DFT results

[DFT (LDA)] hexagonal Ca3N3W(0001) slab in P63/m, slab thickness = 7.5 Å (remark: doubtful: it includes the strain energy of another functional's geometry): E_surf = 0.91 J/m2
[vdW-DF-cx] tetragonal Ag4CaZn2(101) slab in I4/mmm, slab thickness = 12.5 Å (remark: doubtful: it includes the strain energy of another functional's geometry): E_surf = 1.39 J/m2
[DFT (PBEsol)] SrZnOTe in P63mc, (11-20) surface, 6.2 Å film: E_surf = 0.52 J/m2
[DFT (PBEsol)] ScZr2Rh4Zn in R-3m, (11-20) surface, 9.0 Å film: E_surf = 1.79 J/m2
[MACE-MPA-0 (machine-learned potential)] LiCl in F-43m, (110) surface, 11.5 Å film: E_surf = 0.22 J/m2
[MACE-MPA-0 (machine-learned potential)] TiVInC in P63mc, (11-20) surface, 7.6 Å film: E_surf = 2.05 J/m2
[MACE-MPA-0 (machine-learned potential)] tetragonal ordered Mg0.2Cd0.8O(001) slab in I4/m, slab thickness = 4.6 Å: E_surf = 0.56 J/m2
[BEEF-vdW] orthorhombic Ag5BaGa2(010) slab in Immm, slab thickness = 11.3 Å (remark: doubtful: it includes the strain energy of another functional's geometry): E_surf = 0.70 J/m2
[PBEsol+SOC] tetragonal Co4Ga3Ta(100) slab in I4/mmm, slab thickness = 4.1 Å (remark: doubtful: it includes the strain energy of another functional's geometry): E_surf = 1.99 J/m2
[PET-MAD-S 1.6 (machine-learned potential)] tetragonal Mo4Nb5(101) slab in I4/mmm, slab thickness = 12.1 Å: E_surf = 2.82 J/m2
[DFT (PBEsol)] orthorhombic B4TaW2(010) slab in Immm, slab thickness = 8.0 Å: E_surf = 3.73 J/m2
[WC] tetragonal ordered Ga0.8Al0.2Sb(100) slab in I-4, slab thickness = 4.8 Å (remark: doubtful: it includes the strain energy of another functional's geometry): E_surf = 0.80 J/m2
[DFT (r2SCAN)] Nb3In in P4/mmm, (110) surface, 12.0 Å film: E_surf = 1.91 J/m2
[BEEF-vdW] trigonal La2Pt6Zn(0001) slab in P-3m1, slab thickness = 12.1 Å (remark: doubtful: it includes the strain energy of another functional's geometry): E_surf = 0.79 J/m2
[DFT (PBEsol)] tetragonal Al2SeSi(110) slab in I-42d, slab thickness = 10.1 Å: E_surf = 0.74 J/m2
[hybrid DFT (HSE06)] orthorhombic CsFe2Se3(110) slab in Cmcm, slab thickness = 22.1 Å (remark: doubtful: it includes the strain energy of another functional's geometry): E_surf = 0.03 J/m2
[DFT (LDA)] cubic holmium antimonide (HoSb) in Fm-3m, (110) surface, slab thickness = 4.3 Å (remark: doubtful: it includes the strain energy of another functional's geometry): E_surf = 1.05 J/m2
[HISS] monoclinic Bi2Ir(001) slab in C2/m, slab thickness = 11.4 Å (remark: doubtful: it includes the strain energy of another functional's geometry): E_surf = 0.51 J/m2
[r²SCAN+SOC] tetragonal Hf5Pd3(110) slab in P4/mmm, slab thickness = 11.4 Å (remark: doubtful: it includes the strain energy of another functional's geometry): E_surf = 1.86 J/m2
[optB88-vdW] FeIr2Rh in Pmm2, (110) surface, 4.3 Å film (remark: not the ground state; doubtful: it includes the strain energy of another functional's geometry): E_surf = 2.46 J/m2
[DFT (r2SCAN)] monoclinic Mo3Ta4(100) slab in C2/m, slab thickness = 15.2 Å: E_surf = 3.02 J/m2
[DFT (PBEsol)] cubic CoFeTaTi(110) slab in F-43m, slab thickness = 8.4 Å: E_surf = 2.31 J/m2
[DFT (LDA)] trigonal Rh2RuZr3(10-10) slab in P-3m1, slab thickness = 8.0 Å (remark: doubtful: it includes the strain energy of another functional's geometry): E_surf = 2.04 J/m2
[PET-OMAD-S (machine-learned potential)] hexagonal GePdPt(10-10) slab in P63mc, slab thickness = 7.1 Å: E_surf = 1.76 J/m2
[vdW-DF2] In3AlN3P in P3m1, (11-20) surface, 5.3 Å film (remark: doubtful: it includes the strain energy of another functional's geometry): E_surf = 0.66 J/m2
[PBEsol+D3(BJ)] orthorhombic lithium cyanide (LiCN) in Pnma, (110) surface, slab thickness = 10.1 Å (remark: doubtful: it includes the strain energy of another functional's geometry): E_surf = 0.35 J/m2
[hybrid DFT (HSE06)] ZrNiGe in Pnma, (010) surface, 7.7 Å film (remark: doubtful: it includes the strain energy of another functional's geometry): E_surf = 2.29 J/m2
[DFT (LDA)] cubic CrH6Sc2(111) slab in Fm-3m, slab thickness = 11.2 Å (remark: doubtful: it includes the strain energy of another functional's geometry): E_surf = 1.23 J/m2
[DFT (r2SCAN)] hexagonal CN2VW2(11-20) slab in P-6m2, slab thickness = 4.3 Å: E_surf = 3.48 J/m2
[PET-OMAD-S (machine-learned potential)] orthorhombic GeMo3Si5(010) slab in Imm2, slab thickness = 14.4 Å: E_surf = 2.74 J/m2
[hybrid DFT (HSE06)] monoclinic ordered GaP0.5As0.5(010) slab in P21/m, slab thickness = 17.6 Å: E_surf = 0.79 J/m2
[DFT (r2SCAN)] tetragonal Ag3Cu(110) slab in P4/mmm, slab thickness = 4.0 Å: E_surf = 1.11 J/m2